compound, space group, case, method, remark, result, experiment
SrNa2As2, I4/mmm, -, DFT (r2SCAN), -, magnetization M 0.0 μ_B/atom, -
LaBeCl5, C2/c, -, r2SCAN+rVV10, -, magnetization M 0.0 μ_B/atom, -
Li4PdPt4O12, C2/c, -, DFT (r2SCAN), -, atomic volume 11 A^3/atom, -
Al4Hf2C5, R-3m, -, DFT (PBE), -, formation energy per atom -0.4 eV atom⁻¹, -
CoTlLiS2, Imma, transition: Néel, "r2SCAN fit to orders, Monte Carlo", -, Néel point from a spin-model fit to magnetic orders 144 K, -
Ni9Mg2La, R-3m, -, DFT (r2SCAN), -, K_0 140 GPa, -
PtLa2, Pnma, -, DFT (r2SCAN), -, formation energy per atom -0.9 eV atom⁻¹, -
TiN2 (titanium dinitride), I4/mcm, -, DFT (PBE), -, atomic volume 8 A^3/atom, -
Ir5Y2B4, Fmmm, -, DFT (PBEsol), -, "mean linear thermal expansion coefficient at room temperature (full QHA, PBEsol) 6.3 10⁻⁶/K; PBEsol thermal expansion mode cancellation ratio −α_neg/α_pos at room temperature 0.0 %", -
Mn4SiO6, I-4, -, r2SCAN+U, -, atomic volume 13 A^3/atom, -
AgCs2Cl4, Cmmm, -, HSEsol, -, magnetization M 0.0 μ_B/atom, -
CuSi2P3, Imm2, -, DFT (r2SCAN), -, atomic volume 18 A^3/atom, -
BaTlBr3, Pnma, -, r2SCAN+rVV10, -, ρ 5.46 g/cm^3; energy above the convex hull of competing phases 34 meV/atom; cohesive energy (E_coh) 3.69 eV atom⁻¹, -
Fe3La4O12, C2, -, r2SCAN+U, the magnetic order is undecided, maximum on-site magnetic moment 4.01 Bohr magnetons; saturation magnetisation μ_0M_s 0.09 T; E(lowest non-FM order) − E(FM) -10 meV per magnetic atom, -
MnP-type vanadium monoarsenide, -, -, DFT (PBE), -, atomic volume 15 A^3/atom, -
Ti2SbTe2, R-3m, -, DFT (PBE), -, formation energy per atom -0.6 eV atom⁻¹, -
As3NS4Br2, Cm, -, r2SCAN+D4, -, magnetization M 0.0 μ_B/atom, -
CoF4 (cobalt(IV) fluoride), R-3, -, r2SCAN+U, -, ρ 3.45 g/cm^3; energy above the convex hull of competing phases 25 meV/atom, -
Ni-lizardite (1:1 nickel phyllosilicate), -, -, r2SCAN+rVV10, -, formation energy per atom -1.8 eV atom⁻¹, -
BaGe5, Imma, -, DFT (r2SCAN), -, ρ 5.82 g/cm^3; energy above the convex hull of competing phases 123 meV/atom; cohesive energy (E_coh) 3.76 eV atom⁻¹; Fermi-level density of states 0.21 per eV per atom, -
Ag4SrSb2, R-3m, -, DFT (PBE), -, ρ 7.56 g/cm^3; energy above the convex hull of competing phases 12 meV/atom; cohesive energy (E_coh) 2.76 eV atom⁻¹; Fermi-level density of states 0.14 per eV per atom, -
α-copper indium selenide, -, -, hybrid DFT (HSE06), -, formation energy per atom -0.6 eV atom⁻¹, formation enthalpy -200 kJ/mol
Pd2MnF6, Cmmm, -, r2SCAN+U, -, atomic volume 14 A^3/atom, -
MnAgF4, P-1, -, r2SCAN+rVV10, the magnetic order is undecided, magnetization M 0.7 μ_B/atom, -
In2AgLiTe4, Pc, -, DFT (r2SCAN), -, ρ 5.25 g/cm^3; energy above the convex hull of competing phases 4 meV/atom; cohesive energy (E_coh) 2.87 eV atom⁻¹, -
OsMgGdB6, P2/m, -, DFT (r2SCAN), -, magnetization M 0.8 μ_B/atom, -
Cr4B6O15, P21, -, r2SCAN+U, -, atomic volume 11 A^3/atom, -
VWRe2B4, Pmm2, -, DFT (r2SCAN), -, shear modulus G 178.1 GPa; elastic modulus (E) 457 GPa, -
AgFrAt2, P4/nmm, -, DFT (r2SCAN), -, ρ 6.56 g/cm^3; energy above the convex hull of competing phases 11 meV/atom, -
Cu2ZnSiSe4 (copper zinc silicon selenide), Pmn21, -, DFT (PBE), -, atomic volume 22 A^3/atom, -
CdNaF3, R3c, -, DFT (r2SCAN), -, shear modulus G 21 GPa; elastic modulus (E) 57 GPa, -
K3LaI3Br3, R3, -, r2SCAN+rVV10, -, atomic volume 43 A^3/atom, -